Calculated properties

- tetragonal silver perrhenate (AgReO₄) (space group #110): MACE-MPA-0+D3(BJ) (machine-learned potential) elastic constant C44 6.73 GPa, Poisson's ratio (Hill average) 0.380, longitudinal speed of sound in a polycrystal 2.781 km/s, transverse speed of sound in a polycrystal 1.224 km/s, elastic Debye temperature 157.8 K
- tetragonal Mn₂Fe₃Ni₅ (space group #123): MEAM (force field) elastic constant C44 74.91 GPa, Poisson's ratio (Hill average) 0.326, longitudinal speed of sound in a polycrystal 5.649 km/s, transverse speed of sound in a polycrystal 2.869 km/s, elastic Debye temperature 423.2 K
- Rb2NaCrI6 (space group P-3m1): SevenNet-l3i5 (machine-learned potential) elastic constant C44 1.43 GPa, Poisson's ratio (Hill average) 0.284
- rhombohedral BeZn₃S₂Se₂ (space group #160): PET-MAD-S 1.6+D3(BJ) (machine-learned potential) elastic constant C44 32.43 GPa, Poisson's ratio (Hill average) 0.286, longitudinal speed of sound in a polycrystal 5.177 km/s, transverse speed of sound in a polycrystal 2.836 km/s, elastic Debye temperature 350.2 K
- trigonal InMnVF₆ (space group #149): MACE-MPA-0 (machine-learned potential) elastic constant C44 6.39 GPa, Poisson's ratio (Hill average) 0.349, longitudinal speed of sound in a polycrystal 3.693 km/s, transverse speed of sound in a polycrystal 1.777 km/s, elastic Debye temperature 226.0 K
- SrCa3Cu4 (space group P3m1): PET-OMat-S (machine-learned potential) elastic constant C44 12.37 GPa, Poisson's ratio (Hill average) 0.295, longitudinal speed of sound in a polycrystal 3.773 km/s, transverse speed of sound in a polycrystal 2.035 km/s, elastic Debye temperature 223.4 K
- tetragonal SrWNiAs₂ (space group #119): MACE-MPA-0 (machine-learned potential) elastic constant C44 17.58 GPa, Poisson's ratio (Hill average) 0.353, longitudinal speed of sound in a polycrystal 3.676 km/s, transverse speed of sound in a polycrystal 1.752 km/s, elastic Debye temperature 214.9 K
- VPd6In (space group P4/mmm): DFT-HSE06 (remark: doubtful) elastic constant C44 81.42 GPa, Poisson's ratio (Hill average) 0.351, longitudinal speed of sound in a polycrystal 4.550 km/s, transverse speed of sound in a polycrystal 2.179 km/s, elastic Debye temperature 293.2 K
- tetragonal Cs₂TiCl₄IBr (space group #107): MACE-MPA-0 (machine-learned potential) elastic constant C44 4.74 GPa, Poisson's ratio (Hill average) 0.213, longitudinal speed of sound in a polycrystal 1.881 km/s, transverse speed of sound in a polycrystal 1.137 km/s, elastic Debye temperature 112.4 K
- monoclinic CsBe₄As₂P (space group #12): SevenNet-0 (machine-learned potential) elastic constant C44 18.59 GPa, Poisson's ratio (Hill average) 0.292, longitudinal speed of sound in a polycrystal 4.145 km/s, transverse speed of sound in a polycrystal 2.247 km/s, elastic Debye temperature 283.8 K
- rhombohedral Rb₂CaSe₂O₈ (space group #166): SevenNet-l3i5 (machine-learned potential) elastic constant C44 15.78 GPa, Poisson's ratio (Hill average) 0.299, longitudinal speed of sound in a polycrystal 3.894 km/s, transverse speed of sound in a polycrystal 2.085 km/s, elastic Debye temperature 272.3 K
- rhombohedral PbSn₄Se₅ (space group #166): PET-MAD-S 1.6 (machine-learned potential) elastic constant C44 38.49 GPa, Poisson's ratio (Hill average) 0.281, longitudinal speed of sound in a polycrystal 3.592 km/s, transverse speed of sound in a polycrystal 1.982 km/s, elastic Debye temperature 216.9 K